Calculated properties

At the DFT-LDA level, trigonal Be2 Cd2 Se1 Te3 in P3m1 shows an electron effective mass m* of 0.12 m₀. According to PET-OMAD-S (machine-learned potential), trigonal Ca1 Mg1 Pd2 Si2 in P-3m1 (under uniaxial strain of +0.5% in the [11-20] direction) has a volume per atom of 18 Å³ per atom. According to WC, tetragonal Ba3 Ca1 S4 in P4/mmm has a calculated direct gap Eg,dir of 2.011 eV. At the r2SCAN meta-GGA level, trigonal Ir1 Mo2 O6 in P-3m1 (at p = 5 GPa) (remark: not the ground state) shows a magnetic moment per atom of 0.4 μB/atom. At the HSE06 hybrid DFT level, monoclinic Al2 As1 Ga2 Sb3 in C2 shows a calculated band gap of 1.3 eV. At the DFT (PBEsol) level, monoclinic La4 O7 Pd1 in C2/m (under uniaxial strain of -1% in the [001] direction) shows an E_strained − E_unstrained of 0.606 meV per atom and a uniaxial tensile stress (negative in compression) of -1.218 GPa. According to HSE06+D3, monoclinic I6 Na1 Ta1 in C2/m has a cell parameter a of 7.593 Å, a cell length b of 12.51 Å, a c lattice constant of 7.345 Å, a volumetric mass density of 4.877 g/cm3, a mean nearest-neighbour distance of 2.786 Å and a ∠(a, c) of the conventional cell of 109.6 degrees. At the HSE06+D3 level, hexagonal Bi2 S9 Si3 in P6_3/m shows a calculated band gap of 2.8 eV. According to r2SCAN meta-GGA, monoclinic Ni2 Si2 Zn1 in C2/m has a volume per atom of 14 Å³ per atom. At the HSE06 hybrid DFT level, rhombohedral B1 Cd1 Cl2 Cs1 O3 Zn1 in R3 shows a volume per atom of 25 Å³ per atom. At the OFR2 level, delta-TaN shows an electronic DOS in a window of about ±0.2 eV centered on the Fermi energy of 0.416 states/eV per atom and an average Fermi velocity of 9.788 10⁵ m/s. At the HSE06 hybrid DFT level, monoclinic La1 Mo1 N3 in P2_1/m (+1% biaxial strain parallel to (001)) shows a calculated band gap of 2.4 eV. At the r2SCAN meta-GGA level, rhombohedral Ge3 S4 Zn1 in R-3m shows a calculated band gap of 0.0 eV. At the MACE-MPA-0 (machine-learned potential) level, tetragonal Ga5 Ir1 Zr1 in P4/mmm shows a frequency of the lowest Γ-point optical mode (negative values denote imaginary frequencies) of 71.39 cm^-1. At the DFT (PBEsol) level, tetragonal Al4 Co1 La2 Ru3 in P-4m2 (remark: without LO-TO splitting) shows a maximum zone-center phonon frequency (no LO-TO splitting) of 388 cm^-1. According to LDA (VWN), cubic Fe1 Ga1 Ni2 in Fm-3m (AFM ↑↑↓↓) has an electronic DOS in a window of about ±0.4 eV centered on the Fermi energy of 1.142 states/eV per atom, a maximum local spin moment of 2.627 Bohr magnetons and an energy relative to the FM-initialized state of 80.55 meV per Fe atom. At the r2SCAN+D3(BJ) level, C4H5N2O3P in P21/c (remark: doubtful) shows a reciprocal of the direction-averaged inverse hole effective mass of 2.856 m₀. According to DFT (PBEsol), monoclinic Ge1 Ni2 Si1 in P2_1/m (-1% biaxial strain parallel to (001)) has a volume per atom of 12 Å³ per atom. According to r2SCAN meta-GGA, tetragonal Ag4 Pd1 Zn4 in I4/mmm has a volumetric mass density of 9.542 g/cm3, a mean nearest-neighbour distance of 2.720 Å, a cell parameter a of 8.668 Å, a c lattice constant of 3.703 Å and a ⟨d⟩ from the Pd site to its 12 NNs of 2.754 Å. According to r2SCAN meta-GGA, orthorhombic Fe5 Si1 Sn2 in Cmmm (remark: not the ground state) has a magnetic moment per atom of 0.8 μB/atom. According to DFT-LDA, orthorhombic Al1 Ge1 Hf1 in Cmcm (-1.5% biaxial strain parallel to (001)) has an electronic DOS in a window of about ±0.2 eV centered on the Fermi energy of 0.422 states/eV per atom, an E_strained − E_unstrained of 4.015 meV per atom and a half-trace of the in-plane stress tensor (compression negative) of -2.494 GPa. At the PET-OMAD-S (machine-learned potential) level, tetragonal Fe6 Ge3 Si1 W2 in I4mm (+1.2% biaxial strain parallel to (001)) shows an E_strained − E_unstrained of 3.597 meV per atom and a half-trace of the in-plane stress tensor (compression negative) of 4.033 GPa. At the TASK level, half-Heusler TiPtGe ((110) in-plane biaxial strain of +2.4%, no out-of-plane cell relaxation) (remark: doubtful) shows an electron effective mass m* of 0.58 m₀. According to r2SCAN meta-GGA, orthorhombic Cr2 O1 in Pbcn (in the unit cell of Cr2N) has a Debye temperature from elastic constants of 567.8 K.